First-principles data

r2SCAN on PBEsol geometries predicts that vacancies created by randomly removing Ta atoms in tantalum nitride (TaN) (space group P-6m2, #187) (defect-to-lattice-site ratio 11.8:100, corresponding to 24% of the tantalum positions) (remark: a cell changed shape, which a film might not allow) has an approximate Ta share of the projected DOS at the Fermi level of 85 % and an approximate N share of the projected DOS at the Fermi level of 15 %.
r2SCAN-D4//ωB97X-D3(BJ) gives the production of OH⁻ plus BH$_{2}$ by dissociative attachment of a free electron to vapor-phase BH$_{2}$(OH) (remark: not checked against measurements) a thermodynamic energy threshold E$_{thr}$ at 0 K of 4.64 eV.
ωB97X-D3(BJ) predicts that gaseous In(OH) (name: hydroxoindium) has a zero-point energy E$_{ZP}$ of 0.304 eV.
r2SCAN+rVV10 gives one Mo atom on substrate-free monolayer 1H-WSe$_{2}$ with an isolated O_Se point defect in the top Se sublayer (at the first-order saddle point of the penetration path) a height above the mid-plane of the sheet of -2.48 Å, a QTAIM charge of Mo of 0.67 e, a Hirshfeld moment on Mo of 1.65 μB, a total spin moment M$_{tot}$ of 2 μB, a shortest Mo–Se distance d$_{min}$ of 2.38 Å and a shortest Mo–W distance d$_{min}$ of 2.55 Å.
harmonic transition-state theory on r2SCAN+rVV10//rev-vdW-DF2 gives CCHCCHCHO(ads) → CCHCCHCO(ads) + H(ads) on the Ru(0001) surface (remark: the same calculation in rev-vdW-DF2 missed its lab check on barriers) a log10 k$_{fwd}$ (s⁻¹) at 200 °C of 12.7, a log10 k$_{fwd}$ (s⁻¹) at 300 °C of 12.7, a log10 k$_{fwd}$ (s⁻¹) at 400 °C of 12.8 and a lg(k$_{rev}$/s⁻¹) at 300 °C, site-normalised, unit coverages of 8.3.
ωB97M-V//ωB97X-D3(BJ) predicts that H atom elimination upon electron attachment to isolated InH(OH$_{2}$) yielding In(OH$_{2}$)⁻ as fragments held weakly together (remark: not checked against measurements) has a thermodynamic energy threshold E$_{thr}$ at 0 K of 2.18 eV.
r2SCAN predicts that a free-standing 0.64 nm diameter [100] nanowire of NiSi (space group Pnma) (14 atoms per repeat, as Ni7Si7, 300 K, current along the wire) (remark: not checked against measurements; partly reconstructed from the ideal cut; magnetic here, unlike the bulk, perhaps spuriously; functionals differ widely on its moments; another spin state competes) has a ballistic conductance G with a rigid -0.2 eV shift of the Fermi level of 1.44 G₀, a ballistic conductance G with a rigid -0.1 eV shift of the Fermi level of 1.69 G₀, a ballistic conductance G with a rigid +0.1 eV shift of the Fermi level of 1.05 G₀ and a ballistic conductance G with a rigid +0.2 eV shift of the Fermi level of 1.00 G₀.
HSE06 gives polar orthorhombic (Pca21) HfO2 with Y on 3.12% of the cation sites and Ta on 3.12% of the cation sites (stress-free, one quasi-random Hf30YTaO64 cell, single domain, axis 1 the long one and 3 along the polarization as counted from fluorite) (remark: not checked against measurements) a second-order elastic constant C11 of 369 GPa, a second-order elastic constant C22 of 418 GPa, a second-order elastic constant C33 of 409 GPa, a second-order elastic constant C23 of 132 GPa, a second-order elastic constant C13 of 104 GPa and a second-order elastic constant C12 of 141 GPa.
r2SCAN+rVV10//rev-vdW-DF2 predicts that N$_{2}$H$_{4}$(a) → 2 NH$_{2}$(a) over the N/Ti-terminated TiN(100) facet (remark: the same calculation in rev-vdW-DF2 missed its lab check) has an activation energy from the adsorbed reactant of 0.47 eV and a transition-state energy referenced to the vapour-phase reactant of -0.72 eV.
r2SCAN-D4//ωB97X-D3(BJ) gives gaseous InMe3(OH2) (name: aquatrimethylindium) (remark: not checked against measurements) an IP_vert of 8.26 eV, a first adiabatic ionization energy of 7.27 eV, an adiabatic electron affinity EA_ad (anion fragments into a weakly bound complex) of 0.31 eV and a VDE of the anionic complex of weakly interacting fragments of 1.44 eV.
PBEsol gives an individual Cu atom on the (0001) surface of Ti (remark: the program warned about an electronic state) a d(ad–Ti), shortest, most stable site of 2.51 Å, an adatom height at the lowest-energy site, relative to the outermost atom of the clean surface of 1.80 Å and an adatom spin moment magnitude (Hirshfeld) at the preferred adsorption site of 0.02 μB.
rev-vdW-DF2 predicts that the reaction TiCpCl2* → TiCpCl* + Cl* on Al-terminated Al3Ti(110) (remark: this method puts whole depositions too far uphill) has an energy of reaction with all species adsorbed separately of 0.21 eV.
LAK on r2SCAN geometries predicts that a Zn atom (bonded to 4 O; 3.35 Å from the defect) at interstitial H (charge -1; as H on metal; nearest metals Zn at 1.6 Å, Ga at 2.4 Å, Ga at 2.6 Å, Zn at 3.3 Å and Zn at 3.4 Å) in a-InGaZnO$_{4}$ model prepared by cooling at 270 K/ps (remark: such values missed their lab check; a learned potential made the glass; usually not the lowest form at this charge; includes a lasting rearrangement of the glass) has a ⁶⁷Zn NQCC (C_Q) of 22.1 MHz.
B2GP-PLYP-D3(BJ)//ωB97X-D3(BJ) gives the gas-phase dissociation GeH2(iBu) → GeH2 + iBu (remark: not checked against measurements) a bond strength (BDE, 0 K) of 2.10 eV.
r2SCAN-D4//PBE0-D3(BJ) predicts that the gas-phase reaction [Sn(OMe)2]2 → 2 Sn(OMe)2 (remark: not checked against measurements) has a reaction enthalpy for dissociation at 298 K of 163.2 kJ/mol.
PBEsol gives perovskite LaLuO3 ((001) film at +2% biaxial strain, space group P21/m) (remark: not checked against measurements) a strain energy relative to the unstrained cell of 43.8 meV per formula unit and a mean in-plane stress σ$_{∥}$ (tension positive) of 4.9 GPa.
B2GP-PLYP-D3(BJ)//ωB97X-D3(BJ) predicts that the gas-phase dissociative ionization e⁻ + BMeEt → BEt⁺ (rearranged) + CH3 + 2 e⁻ (remark: not checked against measurements) has a thermodynamic energy threshold E$_{thr}$ at 0 K of 11.68 eV.
r2SCAN gives an H atom (of a hydroxyl; nearest O at 0.994 and 1.74 Å; its O has Ga at 1.91 Å (which has 5 O), In at 2.23 Å (6 O), Zn at 2.24 Å (6 O)) at interstitial H (charge +1; as a hydroxyl; nearest metals Ga at 2.3 Å, Zn at 2.5 Å, In at 2.6 Å, In at 2.9 Å and Ga at 2.9 Å) in amorphous In-Ga-Zn oxide (In:Ga:Zn = 1:3:6) (remark: such values missed their lab check, which had only other elements; a learned potential made the glass) a ²H quadrupolar coupling constant (C_Q) of 0.206 MHz and a η$_{Q}$ of 0.06.
PBEsol ΔSCF on r2SCAN+rVV10 geometries gives an O atom (in O2; bonded to O, and to N of the surface) of reacted O2 (split into O (on N) and O (on Si)) on amorphous Si3N4 with 4.3 NH2 and 4.3 NH per nm² (coverage 0.86 per nm²) (remark: not checked against measurements; one small patch, and a learned potential made the glass; the surface is metastable, as it has a lower form; other products may be lower; less sure, as electrons probably drifted into a level that the hole pulls down) an O 1s chemical shift referenced to the oxygen atom bonded to 2 H in the free H$_{2}$O molecule of -2.81 eV.
PBE0-D3(BJ)//ωB97X-D3(BJ) gives gaseous La(NH2) (name: amidolanthanum) an E$_{el}$(S = 1) − E$_{el}$(S = 0) of 0.12 eV.
r2SCAN+rVV10 gives Ca/Ti co-substituted wurtzite GaN with cation-site fractions of 16.7% Ca and 16.7% Ti ((0001) film, in-plane biaxial strain 0%, a single quasi-random Ga$_{32}$Ca$_{8}$Ti$_{8}$N$_{48}$ configuration) a theoretical density of 5.048 g/cm3, an effective polar phonon frequency normal to the c axis of 506 cm⁻¹ and an effective polar phonon frequency along the c axis of 450 cm⁻¹.
transition-state theory on optB88-vdW//r2SCAN+rVV10 predicts that the reaction O-[C6H15Si]* + HfCl4 → O-HfCl3* + [C6H15Si]Cl at a full inhibitor layer of butyl(dimethylamino)dimethylsilane (bound by SiMe2(nBu)(NMe2) + H* → SiC6H15* + C2H7N; 2.1 per nm²), less one molecule per cell, on amorphous SiO2 with 4.1 OH per nm² (1.45 nm² cell, gas at 10 Pa) (remark: not checked against measurements; one patch of a glass that a learned potential made; the slab has a lower form; with estimated vibrations) has a common logarithm of the forward reaction rate coefficient (per second, from the adsorbed state) at 250 °C of -2.1.
HSE06 predicts that substitutional defect O_Te in an unsupported 2H-MoTe$_{2}$ sheet one monolayer thick (remark: may be a broken-symmetry spin state; such sites, shapes and spins missed their lab check) has a total spin magnetization for charge state -1 of 1 μB.
transition-state theory on PBEsol with r2SCAN+rVV10's prefactor gives a single Cu atom adsorbed on Si(111) with a monolayer of Cl (one atop each top-layer Si atom) (remark: the same calculation in r2SCAN+rVV10 missed its lab check on barriers) a surface-diffusion hop rate per path, lowest-barrier direction, 25 °C of 4.5e+10 s⁻¹.